{"formula": "amorphous InGaZnO4 with a low mass density of 5.53 g cm⁻³", "case": "O atom (bonded to 1 In and 2 Ga at 1.85 to 2.20 Å), defect-free, quenched sample 3", "xc": "r2SCAN", "remark": "such values missed their lab check; a learned potential made the glass", "¹⁷O C_Q [MHz]": 5.52, "EFG tensor asymmetry": 0.31}